KInAl2Te4 [I422]; r2SCAN; calculated band gap: 2.33 eV
Sb₆O₈Se [R3̄]; HSE06; calculated band gap: 2.75 eV
CdAl₄Sb₄S [I4̄]; HSE06; calculated band gap: 1.63 eV
CdGa7Al8Sb16 [P1]; PBEsol; calculated band gap: 0.00 eV
yttrium nickel antimonide (YNiSb) [F4̄3m]; HSE06; calculated band gap: 0.45 eV
Mn16TiSi15O48 [P1]; PBE0; calculated band gap: 4.96 eV
LuAlO3 [Pnma]; r²SCAN+D4; calculated band gap: 6.84 eV
copper magnesium vanadium oxide (CuMgVO₄) [Cmcm]; DD-r²SCANH with spin-orbit coupling; calculated band gap: 2.92 eV
ZnInAsSe [R3m]; DD-r²SCANH with spin-orbit coupling; calculated band gap: 1.06 eV
AlGeSe₃ [P3̄1m]; HSE06; calculated band gap: 2.11 eV
PdAu2Te6 [P-31m]; optB86b-vdW; calculated band gap: 0.00 eV
NbOBr₂Cl [C2]; evGW0; calculated band gap: 4.36 eV